First-principles data

CSe2 (Pbcn) was studied in PET-OMat-S+D3(BJ) (machine-learned potential), where its relative total energy (P42/mnm phase taken as zero) equals -4.42 meV/atom.